Simulation summary

crystal & space group & system & method & remark & result \\
\hline
gas-phase dissociative ionization e⁻ + La(NH2)(NEtMe)2 → La(NH2)(NEtMe) + NEtMe⁺ (rearranged) + 2 e⁻ & - & - & PBE0-D3(BJ)//ωB97X-D3(BJ) & not checked against measurements & thermochemical threshold at 0 K 8.57 eV \\
dissociation of adsorbed CH2NH2 into CH2NH* and H* on Al-terminated NiAl(100) & - & - & optB88-vdW//rev-vdW-DF2 & not checked against measurements & reaction energy for separately adsorbed reactants and products -0.55 eV \\
(001) surface of monoclinic WO3, bare at first, then loaded with 5.5 HBr per nm² & - & 1.08 nm² slab cell & r²SCAN+rVV10 & - & no. of broken back bonds (whole cell) 0 \\
Ia-3 phase of In2O3 with lead incorporated at 1.56% of its indium sites (4.8×10²⁰ dopants per cm³) & - & periodic array of neutral dopants, site beside 6 O, at the undoped r2SCAN lattice, a competing form, moved to the site beside 6 O, site symmetry -3 & r²SCAN & not checked against measurements & energy difference from the preferred form (site symmetry 2) 0.05 eV; mean nearest-neighbour distance of lead 2.212 Å; deviation of the lead position from the ideal site 0.00 Å \\
surface reaction SiH3I(a) → SiH3(a) + I(a) on the Si termination of HfSi(210) (unit cell axes b < c < a) & - & - & harmonic transition-state theory on rev-vdW-DF2 & this method missed its lab check on barriers; it probably has a faster way to split; no saddle was found on the path & log10 kb (s⁻¹ per site, unit coverages) at 300 °C 11.4; base-10 logarithm of the reactive sticking coefficient at 300 °C 0.0 \\
titanium & P6_3/mmc, #194 & calcium on a titanium site at an I2-type (0001) stacking fault & r²SCAN & this method missed its lab check; this method probably overstates the magnetism & Δγ per 1% of sites (dilute random solution estimate) -8.8 mJ/m² \\
beta-trisilicon tetranitride & P6_3/m, #176 & complex formed by a B substitutional on Si and a Ti substitutional on Si, charge 0, spin 1/2, about Cs symmetry, nucleus: B with 4 N at 1.57 to 1.63 Å, part of the defect, 1.63 Å from the atom with the most spin & HSE & in a test radical the isotropic part was over 25% off the all-electron value & ¹¹B Fermi contact term A_iso -16.6 MHz; ¹¹B anisotropic hyperfine constant b (A∥ = a + 2b) 2.00 MHz \\
TiSi & Pnma & Zn migration by the vacancy mechanism, on Si's site, paired with a vacancy of Si, axes b < c < a, rich limits set by the pure elements or spontaneous vacancies, ignoring other compounds & PBEsol on r²SCAN geometries & the same calculation in r2SCAN missed its lab check; diffusion in real samples may be far faster & diffusion activation energy at the equilibrium vacancy concentration under Ti-rich conditions 4.25 eV; diffusion activation energy at the equilibrium vacancy concentration under Si-rich conditions 5.96 eV \\
first transition state in the aqueous cleavage of the Si-O bond of Si(OH)2-O in the ring Si(OH)2O(SiH2O)2 (a cluster model of strained SiO2) by F⁻ with NH4⁺ & - & 3 further explicit waters, etchant at 1 mol/L, its parts already together, associative path; at this point: Si-F forms & ωB97M-V/SMD//B3LYP-D4 & - & Wiberg bond index (WBI) for the Si-O bond to the departing group 0.65; intrinsic atomic orbital partial charge on the central silicon atom 1.90 e; IAO partial charge of the leaving oxygen atom -1.03 e; Wiberg index for the partially formed Si-F bond 0.20 \\
rutile magnesium difluoride & P4_2/mnm, #136 & Be substitutional on Mg & r²SCAN & - & shortest Be–F separation, defect charge +1 1.57 Å; off-centre displacement of the Be atom at charge +1 0.41 Å \\
the gas-phase ion-pair formation e⁻ + TiH(vinyl)3 → TiH(vinyl)2⁺ + C2H3⁻ + e⁻ & - & - & CCSD(T)//ωB97X-D3(BJ) & not checked against measurements; some of this molecule's thresholds have a large triples correction & thermochemical threshold at 0 K 9.07 eV \\
MoO2Br2* dissociation into MoO2Br* and Br* on Si-terminated Mo3Si(110) with 17.7 preadsorbed Mo atoms per nm² & - & slab cell with a surface area of 1.35 nm² & optB88-vdW//rev-vdW-DF2 & the same calculation in rev-vdW-DF2 missed its lab check on clean surfaces' barriers; it may split as it lands & transition-state energy relative to the adsorbed reactant 0.04 eV \\
a-TiSi2O6 & - & one He atom & PBE0-D3(BJ) on r²SCAN+rVV10 geometries & not checked against measurements; a learned potential made the glass; in some cells counted from a lower form of the glass & binding energy at the deepest site in the host (free gas as zero, negative if bound, median across 5 cells) -0.06 eV \\
zircon-type hafnium(IV) silicate & - & Ti substitutional on Hf, net spin moment: 0 μB for charge 0, 1 μB for charge -1 & HISS & - & mass-weighted structural difference ΔQ = (Σ mi ΔR_i²)^½ between charge states 0 and -1 1.58 amu^½ Å; maximum ionic displacement between the 0 and -1 charge states 0.10 Å \\
diamond(111) fully terminated by H, one H per top-layer C atom & - & ordered monolayer of the alkene C8H8 (C-H* + R-CH=CH2 → C-CH2CH2R*, R = phenyl), 1-molecule cell, 3.65 molecules/nm² & rev-vdW-DF2 & this kind of calculation missed its lab check & monolayer thickness (top atom of the uncoated surface to top atom of the molecules, excluding H) 6.5 Å \\
4H-SiC & P63mc & Sc on Si's site next to interstitial C, 4H polytype, charge 0, spin 1/2, on the quasi-cubic site of Si, about Cs symmetry, nucleus: C with 4 Si at 1.86 to 1.91 Å, 3.49 Å from the atom with the most spin & DD-PBE0 on HSE06 geometries & - & ¹³C isotropic hyperfine parameter a_iso 7.18 MHz; dipolar ¹³C hyperfine coupling constant T (A∥ = a_iso + 2T) 1.84 MHz; ∫(ρ↑ − ρ↓) dV over the atom's Voronoi cell 0.015 electrons \\